Calculated properties

Ir₃Si [I4/mcm], Hf at the Ir position (13-fold site), 1 of 24 replaced
functional: r²SCAN+SOC
remark: doubtful: it includes the strain energy of another functional's geometry
substitution energy E_sub: -1.57 eV